orthorhombic In2La3 (space group Immm, No. 71), under biaxial strain of -3.6% in the (010) plane
functional: DFT (PBEsol)
lowest zone-center optical phonon frequency (negative if imaginary): -43.44 1/cm

HfTi2Cu3 (space group P-3m1)
functional: r2SCAN meta-GGA
density of electronic states g(E) within roughly 0.2 eV on either side of the Fermi level: 0.610 states/eV per atom
spin polarization ratio near the Fermi energy: 7.20 %
largest local magnetic moment (spin contribution): 0.907 μB

monoclinic GaIn2Ag (space group Cm, No. 8), cell parameters taken from AgIn2Sn
functional: DFT (PBEsol)
mean nearest-neighbour (NN) spacing: 2.937 angstrom
⟨dNN⟩ (Ga site, 12-fold coordination): 3.130 angstrom

orthorhombic PdV5 (space group Cmmm, No. 65)
functional: DFT (PBEsol)
bulk elastic modulus: 207 GPa

InGa2TeSe2 (space group P3m1), +2.4% biaxial strain in the (0001) plane
functional: MACE-MPA-0+D3(BJ) (machine-learned potential)
average volume per atom: 29 Å^3/atom

cubic silver (Ag) (space group Fm-3m, No. 225), -1% uniaxial deformation along [110]
functional: DFT-LDA
density of electronic states g(E) within roughly 0.2 eV on either side of the Fermi level: 0.255 states/eV per atom
mean magnitude of the group velocity on the Fermi surface: 14.40 10⁵ m/s
directionally averaged bare plasma frequency: 9.408 eV
⟨ρλ⟩ (orientational average): 8.101 10⁻¹⁶ Ω m²
total energy per atom referenced to zero strain: 0.417 meV/atom
axial stress under uniaxial loading (tensile positive): -1.095 GPa
experimental value: unstrained Ag (Fm-3m): plasma energy = 8.88 eV (Drude fit to reflectance)

tetragonal HgAg2GeSe4 (space group I-42m, No. 121)
functional: HSE12
calculated band gap: 0.9 eV

rhombohedral CdPb3Se2Te2 (space group R3m, No. 160)
functional: DFT (PBEsol)
CBM effective mass: 0.17 mₑ